Simulation summary

[LAK on r2SCAN geometries] amorphous mixed oxide of indium, gallium and zinc in the atomic proportions 4:1:1, In atom (with a share of the trapped electrons; neighbours O at 2.08, 2.18 and 2.32 Å; H at 2.19 Å; nearest metal In at 2.90 Å; 1.64 Å from the defect) at an O vacancy holding one H (charge -1; as H on metal; the missing O was bonded to 4 In; nearest metals In at 1.6 Å, In at 2.0 Å, In at 2.3 Å, In at 2.7 Å and In at 3.8 Å) (remark: such values missed their lab check, which had only other elements; a learned potential made the glass; it may ionize in a larger cell; metals trap two of the electrons, and in HSE06 such forms are almost never as stable as charge +1): nuclear quadrupole interaction constant C_Q(¹¹⁵In) = -272 MHz, asymmetry parameter of the nuclear quadrupole interaction = 0.61
[HSE06 on r2SCAN geometries] a-In-Ga-O (cation ratio In:Ga = 3:1), In atom (bonded to 6 O at 2.04 to 2.64 Å), defect-free, quenched sample 6 (remark: such values missed their lab check, which had only other elements; a learned potential made the glass): nuclear quadrupole interaction constant C_Q(¹¹⁵In) = 239 MHz
[HSE06 on r2SCAN geometries] amorphous In-Ga-Zn oxide (In:Ga:Zn = 1:1:2), In atom (bonded to 5 O; 3.83 Å from the defect) at an O vacancy (charge +2; the missing O was bonded to 1 Ga and 3 Zn; nearest metals Zn at 1.7 Å, Zn at 2.4 Å, Ga at 2.4 Å, Zn at 3.0 Å and Ga at 3.3 Å) (remark: such values missed their lab check, which had only other elements; a learned potential made the glass; includes a lasting rearrangement of the glass): nuclear quadrupole interaction constant C_Q(¹¹⁵In) = 326 MHz
[LAK on r2SCAN geometries] amorphous mixed oxide of indium, gallium and zinc in the atomic proportions 10:1:1, In atom (bonded to 5 O; to 7 O without the defect; 2.84 Å from the defect) at interstitial H (charge -1; as H on metal; nearest metals In at 1.9 Å, In at 2.1 Å, Ga at 2.3 Å, Ga at 2.6 Å and In at 2.8 Å) (remark: such values missed their lab check, which had only other elements; a learned potential made the glass; usually not the lowest form at this charge): nuclear quadrupole interaction constant C_Q(¹¹⁵In) = 207 MHz
[HSE06 on r2SCAN geometries] a-In-Zn-O (cation ratio In:Zn = 5:1), In atom (bonded to 5 O; to 6 O without the defect; 2.80 Å from the defect) at an O vacancy (charge 0; the missing O was bonded to 3 In; nearest metals In at 1.5 Å, In at 1.9 Å, In at 2.7 Å, In at 2.8 Å and Zn at 2.9 Å) (remark: such values missed their lab check, which had only other elements; a learned potential made the glass): nuclear quadrupole interaction constant C_Q(¹¹⁵In) = -233 MHz
[LAK on r2SCAN geometries] amorphous mixed oxide of indium, gallium and zinc in the atomic proportions 3:2:1, In atom (bonded to 5 O; to 6 O without the defect; 3.96 Å from the defect) at an O vacancy (charge 0; the missing O was bonded to 4 In; nearest metals In at 1.7 Å, In at 2.1 Å, In at 2.1 Å, In at 2.3 Å and Ga at 3.3 Å) (remark: such values missed their lab check, which had only other elements; a learned potential made the glass): nuclear quadrupole interaction constant C_Q(¹¹⁵In) = 246 MHz
[r2SCAN] amorphous In-Ga-Zn oxide (In:Ga:Zn = 2:1:3), In atom (bonded to 5 O at 2.05 to 2.49 Å), defect-free, quenched sample 3 (remark: such values missed their lab check, which had only other elements; a learned potential made the glass): nuclear quadrupole interaction constant C_Q(¹¹⁵In) = -177 MHz, asymmetry parameter of the nuclear quadrupole interaction = 0.60
[r2SCAN] a-In-Zn-O (cation ratio In:Zn = 2:1), In atom (bonded to 6 O; to 5 O without the defect; 3.87 Å from the defect) at interstitial H (charge -1; as H on metal; nearest metals In at 1.9 Å, In at 1.9 Å, In at 2.5 Å, In at 3.1 Å and In at 3.4 Å) (remark: such values missed their lab check, which had only other elements; a learned potential made the glass; the structure isn't a minimum in HSE06; usually not the lowest form at this charge; includes a lasting rearrangement of the glass): nuclear quadrupole interaction constant C_Q(¹¹⁵In) = 232 MHz, asymmetry parameter of the nuclear quadrupole interaction = 0.18
[LAK on r2SCAN geometries] amorphous In-Ga-Zn oxide (In:Ga:Zn = 1:4:1), In atom (bonded to 6 O; 3.85 Å from the defect) at an O vacancy (charge 0; the missing O was bonded to 1 In, 2 Ga and 1 Zn; nearest metals Ga at 1.5 Å, Zn at 1.8 Å, In at 2.3 Å, Ga at 2.8 Å and Zn at 3.1 Å) (remark: such values missed their lab check, which had only other elements; a learned potential made the glass): nuclear quadrupole interaction constant C_Q(¹¹⁵In) = -120 MHz
[r2SCAN] amorphous In-Ga-Zn oxide (In:Ga:Zn = 5:1:3), In atom (bonded to 6 O at 2.12 to 2.31 Å), defect-free, quenched sample 6 (remark: such values missed their lab check, which had only other elements; a learned potential made the glass; the sign means little, as η is near 1): nuclear quadrupole interaction constant C_Q(¹¹⁵In) = 181 MHz, asymmetry parameter of the nuclear quadrupole interaction = 0.99
[LAK on r2SCAN geometries] amorphous InGaZnO4 of low density (5.24 g/cm³), In atom (with a share of the trapped electrons; neighbours O at 2.07, 2.22, 2.50 and 2.51 Å; nearest metal Zn at 2.54 Å; 1.91 Å from the defect) at an O vacancy with one H 2.5 Å away (charge -1; as H on metal; the missing O was bonded to 1 In and 2 Zn; the metals nearest to the vacant site are Zn at 1.2 Å, In at 1.9 Å, Zn at 2.8 Å, Ga at 3.1 Å and Ga at 3.4 Å) (remark: such values missed their lab check, which had only other elements; a learned potential made the glass; metals trap two of the electrons, and in HSE06 such forms are almost never as stable as charge +1): nuclear quadrupole interaction constant C_Q(¹¹⁵In) = -537 MHz, asymmetry parameter of the nuclear quadrupole interaction = 0.64
[HSE06 on r2SCAN geometries] glassy In2O3, In atom (with a share of the trapped electrons; neighbours O at 2.12, 2.15 and 2.22 Å; nearest metal In at 2.82 Å; 1.8 Å from the defect) at an O vacancy with one H 2.6 Å away (charge -1; as H on metal; the missing O was bonded to 4 In; the metals nearest to the vacant site are In at 1.8 Å, In at 2.1 Å, In at 2.3 Å, In at 3.0 Å and In at 3.9 Å) (remark: such values missed their lab check, which had only other elements; a learned potential made the glass; it may ionize in a larger cell; metals trap two of the electrons, and in HSE06 such forms are almost never as stable as charge +1): nuclear quadrupole interaction constant C_Q(¹¹⁵In) = -289 MHz, asymmetry parameter of the nuclear quadrupole interaction = 0.29
[LAK on r2SCAN geometries] a-In-Ga-O (cation ratio In:Ga = 1:5), In atom (bonded to 5 O; 2.90 Å from the defect) at interstitial H (charge -1; as H on metal; nearest metals Ga at 1.6 Å, Ga at 2.1 Å, In at 2.9 Å, Ga at 3.0 Å and Ga at 3.0 Å) (remark: such values missed their lab check, which had only other elements; a learned potential made the glass; usually not the lowest form at this charge): nuclear quadrupole interaction constant C_Q(¹¹⁵In) = 337 MHz
[r2SCAN] amorphous In-Zn oxide (In:Zn = 1:1), In atom (bonded to 6 O; 3.34 Å from the defect) at interstitial H (charge -1; as a hydroxyl; nearest metals In at 2.5 Å, In at 2.5 Å, In at 2.7 Å, Zn at 2.8 Å and In at 2.9 Å) (remark: such values missed their lab check, which had only other elements; a learned potential made the glass; it may ionize in a larger cell; metals trap two of the electrons, and in HSE06 such forms are almost never as stable as charge +1): nuclear quadrupole interaction constant C_Q(¹¹⁵In) = 150 MHz, asymmetry parameter of the nuclear quadrupole interaction = 0.70
[LAK on r2SCAN geometries] amorphous mixed oxide of indium, gallium and zinc in the atomic proportions 3:1:1, In atom (bonded to 6 O; 3.24 Å from the defect) at an O vacancy holding one H (charge -1; as H on metal; the missing O was bonded to 2 In and 2 Zn; nearest metals Zn at 1.7 Å, In at 1.9 Å, Zn at 2.2 Å, In at 2.4 Å and Zn at 3.3 Å) (remark: such values missed their lab check, which had only other elements; a learned potential made the glass; it may ionize in a larger cell; metals trap two of the electrons, and in HSE06 such forms are almost never as stable as charge +1; the sign means little, as η is near 1): nuclear quadrupole interaction constant C_Q(¹¹⁵In) = -186 MHz
[HSE06 on r2SCAN geometries] a-In-Ga-O (cation ratio In:Ga = 2:1), In atom (bonded to 5 O; 3.21 Å from the defect) at interstitial H (charge -1; as H on metal; nearest metals Ga at 1.7 Å, In at 1.9 Å, In at 2.9 Å, In at 3.2 Å and Ga at 3.6 Å) (remark: such values missed their lab check, which had only other elements; a learned potential made the glass; usually not the lowest form at this charge): nuclear quadrupole interaction constant C_Q(¹¹⁵In) = 278 MHz
[r2SCAN] amorphous mixed oxide of indium, gallium and zinc in the atomic proportions 2:3:1, In atom (bonded to 5 O; 4.00 Å from the defect) at an O vacancy (charge 0; the missing O was bonded to 2 In, 1 Ga and 1 Zn; nearest metals In at 1.9 Å, Ga at 2.2 Å, Zn at 2.4 Å, In at 2.8 Å and Ga at 3.5 Å) (remark: such values missed their lab check, which had only other elements; a learned potential made the glass): nuclear quadrupole interaction constant C_Q(¹¹⁵In) = 163 MHz, asymmetry parameter of the nuclear quadrupole interaction = 0.31
[HSE06 on r2SCAN geometries] a-In-Ga-O (cation ratio In:Ga = 1:2), In atom (bonded to 5 O; 3.73 Å from the defect) at interstitial H (charge -1; as a hydroxyl; nearest metals Ga at 2.5 Å, Ga at 2.6 Å, In at 2.6 Å, Ga at 2.8 Å and In at 2.8 Å) (remark: such values missed their lab check, which had only other elements; a learned potential made the glass; metals trap two of the electrons, and in HSE06 such forms are almost never as stable as charge +1; includes a lasting rearrangement of the glass): nuclear quadrupole interaction constant C_Q(¹¹⁵In) = 282 MHz
[HSE06 on r2SCAN geometries] amorphous In-Zn oxide (In:Zn = 1:3), In atom (with a share of the trapped electrons; neighbours O at 2.12, 2.23, 2.26, 2.26 and 2.45 Å; nearest metal In at 3.04 Å; 2.0 Å from the defect) at an O vacancy (charge 0; the missing O was bonded to 2 In and 2 Zn; nearest metals In at 1.5 Å, In at 2.0 Å, Zn at 2.5 Å, Zn at 2.9 Å and Zn at 3.0 Å) (remark: such values missed their lab check, which had only other elements; a learned potential made the glass; includes a lasting rearrangement of the glass): nuclear quadrupole interaction constant C_Q(¹¹⁵In) = -215 MHz, asymmetry parameter of the nuclear quadrupole interaction = 0.70
[r2SCAN] amorphous mixed oxide of indium, gallium and zinc in the atomic proportions 2:1:2, In atom (bonded to 5 O; to 6 O without the defect; 2.35 Å from the defect) at an O vacancy (charge +2; the missing O was bonded to 3 In; nearest metals In at 2.3 Å, In at 2.4 Å, In at 2.5 Å, Zn at 3.2 Å and In at 3.4 Å) (remark: such values missed their lab check, which had only other elements; a learned potential made the glass; includes a lasting rearrangement of the glass): nuclear quadrupole interaction constant C_Q(¹¹⁵In) = 140 MHz, asymmetry parameter of the nuclear quadrupole interaction = 0.78
[r2SCAN] a-In-Zn-O (cation ratio In:Zn = 1:5), In atom (bonded to 5 O at 2.08 to 2.24 Å), defect-free, quenched sample 5 (remark: such values missed their lab check, which had only other elements; a learned potential made the glass): nuclear quadrupole interaction constant C_Q(¹¹⁵In) = -180 MHz, asymmetry parameter of the nuclear quadrupole interaction = 0.53